| Formula | Symmetry | Functional | Remark | Result |
|---|---|---|---|---|
| KHTeOF4 | P2_1 | r2SCAN | signs depend on the cell's orientation | piezoelectric constant e34 -0.08 C/m2; piezoelectric constant e36 0.08 C/m2 |
| SrLaZnRuO6 | Pc | r2SCAN and HSE06 | signs depend on the cell's orientation | piezoelectric constant e11 -0.19 C/m2; piezoelectric constant e12 -0.05 C/m2; piezoelectric constant e13 -0.07 C/m2; piezoelectric constant e15 -0.15 C/m2; piezoelectric constant e24 0.12 C/m2; piezoelectric constant e26 -0.14 C/m2 |
| vanadium(IV) oxide | P1 | r2SCAN+U and HSE06 | signs depend on the cell's orientation | piezoelectric constant e21 0.27 C/m2; piezoelectric constant e22 -0.24 C/m2; piezoelectric constant e23 0.74 C/m2; piezoelectric constant e24 0.11 C/m2; piezoelectric constant e25 0.13 C/m2; piezoelectric constant e26 -0.72 C/m2 |
| Ag2MgSiTe4 | I-42m | r2SCAN+rVV10 and r2SCAN | signs depend on the cell's orientation | piezoelectric constant e14 -0.09 C/m2; piezoelectric constant e36 -0.15 C/m2 |
| wurtzite-derived Zn3MoN4 | - | r2SCAN | signs depend on the cell's orientation | piezoelectric constant e15 0.12 C/m2; piezoelectric constant e24 0.29 C/m2; piezoelectric constant e31 0.34 C/m2; piezoelectric constant e32 0.24 C/m2; piezoelectric constant e33 -0.65 C/m2 |
| Rb3V5O14 | P31m | r2SCAN | signs depend on the cell's orientation | piezoelectric constant e11 0.12 C/m2; piezoelectric constant e15 0.43 C/m2; piezoelectric constant e31 0.11 C/m2; piezoelectric constant e33 0.32 C/m2 |
| Sr4Mg3F14 | P-62m | r2SCAN | signs depend on the cell's orientation | piezoelectric constant e11 -0.65 C/m2 |
| melilite-type Ba2MnSi2O7 | - | r2SCAN+U and HSE06 | signs depend on the cell's orientation | piezoelectric constant e14 0.03 C/m2; piezoelectric constant e36 -0.13 C/m2 |
| Cd3BeS4 | P-43m | r2SCAN | signs depend on the cell's orientation | piezoelectric constant e14 0.22 C/m2 |
| Ba4BiSbO | I4mm | r2SCAN+rVV10 and r2SCAN | signs depend on the cell's orientation | piezoelectric constant e15 0.13 C/m2; piezoelectric constant e31 -0.02 C/m2; piezoelectric constant e33 0.60 C/m2 |
| MgHgSi2As4 | I-4 | r2SCAN | signs depend on the cell's orientation | piezoelectric constant e14 0.16 C/m2; piezoelectric constant e15 0.03 C/m2; piezoelectric constant e31 0.08 C/m2; piezoelectric constant e36 -0.11 C/m2 |
| GeSbF5 | P1 | r2SCAN+rVV10 and r2SCAN | signs depend on the cell's orientation | piezoelectric constant e11 0.27 C/m2; piezoelectric constant e12 -0.07 C/m2; piezoelectric constant e13 -0.09 C/m2; piezoelectric constant e14 0.23 C/m2; piezoelectric constant e15 -0.69 C/m2; piezoelectric constant e16 -0.32 C/m2 |
| MgHfV2O6 | P1 | r2SCAN+U and HSE06 | signs depend on the cell's orientation | piezoelectric constant e31 0.03 C/m2; piezoelectric constant e32 0.03 C/m2; piezoelectric constant e33 -0.66 C/m2; piezoelectric constant e34 -0.02 C/m2; piezoelectric constant e35 0.02 C/m2; piezoelectric constant e36 0.07 C/m2 |
| ZnGaAlTeSe3 | P1 | r2SCAN+rVV10 and r2SCAN | signs depend on the cell's orientation | piezoelectric constant e11 -0.04 C/m2; piezoelectric constant e12 -0.03 C/m2; piezoelectric constant e13 -0.02 C/m2; piezoelectric constant e14 0.07 C/m2; piezoelectric constant e15 0.04 C/m2; piezoelectric constant e16 -0.01 C/m2 |
| BaSi7N10 | Pc | r2SCAN | signs depend on the cell's orientation | piezoelectric constant e31 -0.07 C/m2; piezoelectric constant e32 0.23 C/m2; piezoelectric constant e33 0.12 C/m2; piezoelectric constant e35 -0.15 C/m2 |
| HfSnO4 | I-4m2 | r2SCAN | signs depend on the cell's orientation | piezoelectric constant e15 0.06 C/m2; piezoelectric constant e31 -0.26 C/m2 |
| YSnF7 | P2_1 | r2SCAN | signs depend on the cell's orientation | piezoelectric constant e34 0.02 C/m2; piezoelectric constant e36 -0.05 C/m2 |
| CoMnO4 | Pmc2_1 | r2SCAN+U+rVV10 and HSE06 | signs depend on the cell's orientation | piezoelectric constant e15 0.09 C/m2; piezoelectric constant e24 0.08 C/m2; piezoelectric constant e31 0.02 C/m2; piezoelectric constant e32 0.02 C/m2; piezoelectric constant e33 -0.02 C/m2 |
| Pb2ZrTiO6 | Cm | r2SCAN | signs depend on the cell's orientation | piezoelectric constant e31 3.86 C/m2; piezoelectric constant e32 -1.32 C/m2; piezoelectric constant e33 -6.59 C/m2; piezoelectric constant e35 3.76 C/m2 |
| Tl3Cu3Ta2S8 | C2 | r2SCAN+rVV10 and r2SCAN | signs depend on the cell's orientation | piezoelectric constant e34 -0.06 C/m2; piezoelectric constant e36 0.05 C/m2 |
| Ag2InBS4 | I-4 | r2SCAN | signs depend on the cell's orientation | piezoelectric constant e14 0.45 C/m2; piezoelectric constant e15 -0.05 C/m2; piezoelectric constant e31 -0.15 C/m2; piezoelectric constant e36 0.08 C/m2 |
| diniobium pentoxide | P2_12_12_1 | r2SCAN | signs depend on the cell's orientation | piezoelectric constant e14 0.79 C/m2; piezoelectric constant e25 0.94 C/m2; piezoelectric constant e36 0.71 C/m2 |
| verneite (Na2Ca3Al2F14) | - | r2SCAN | signs depend on the cell's orientation | piezoelectric constant e14 0.14 C/m2 |
| BaGaAlO4 | C2 | r2SCAN | signs depend on the cell's orientation | piezoelectric constant e34 0.14 C/m2; piezoelectric constant e36 0.17 C/m2 |
| alpha-NaCuPO4 | - | r2SCAN and HSE06 | signs depend on the cell's orientation | piezoelectric constant e14 -0.14 C/m2; piezoelectric constant e25 0.04 C/m2; piezoelectric constant e36 -0.07 C/m2 |
| Au3NbTe4 | P-43m | r2SCAN+rVV10 and r2SCAN | signs depend on the cell's orientation | piezoelectric constant e14 -0.16 C/m2 |
| BaAs2 | Pc | r2SCAN+rVV10 and r2SCAN | signs depend on the cell's orientation | piezoelectric constant e11 0.03 C/m2; piezoelectric constant e12 -0.05 C/m2; piezoelectric constant e13 -0.02 C/m2; piezoelectric constant e15 -0.14 C/m2; piezoelectric constant e24 0.04 C/m2; piezoelectric constant e26 -0.08 C/m2 |
| α-Li3CrF6 | - | r2SCAN+U and HSE06 | signs depend on the cell's orientation | piezoelectric constant e15 0.03 C/m2; piezoelectric constant e24 -0.16 C/m2; piezoelectric constant e31 -0.06 C/m2; piezoelectric constant e32 -0.11 C/m2; piezoelectric constant e33 -0.01 C/m2 |
| SrCaMgP2 | Cmc2_1 | r2SCAN+rVV10 and r2SCAN | signs depend on the cell's orientation | piezoelectric constant e15 0.05 C/m2; piezoelectric constant e24 0.22 C/m2; piezoelectric constant e31 -0.14 C/m2; piezoelectric constant e32 0.54 C/m2; piezoelectric constant e33 -0.79 C/m2 |
| AgInTeSe | Cc | r2SCAN+rVV10 and r2SCAN | signs depend on the cell's orientation | piezoelectric constant e31 -0.08 C/m2; piezoelectric constant e32 0.11 C/m2; piezoelectric constant e33 0.01 C/m2; piezoelectric constant e35 0.04 C/m2 |
| MnSc2SnO6 | R3 | r2SCAN+U and HSE06 | signs depend on the cell's orientation | piezoelectric constant e11 -0.09 C/m2; piezoelectric constant e14 0.14 C/m2; piezoelectric constant e15 0.10 C/m2; piezoelectric constant e22 0.04 C/m2; piezoelectric constant e31 -0.26 C/m2; piezoelectric constant e33 -0.03 C/m2 |
| arsenious oxide | P2_1 | r2SCAN+rVV10 and r2SCAN | signs depend on the cell's orientation | piezoelectric constant e34 0.00 C/m2; piezoelectric constant e36 -0.04 C/m2 |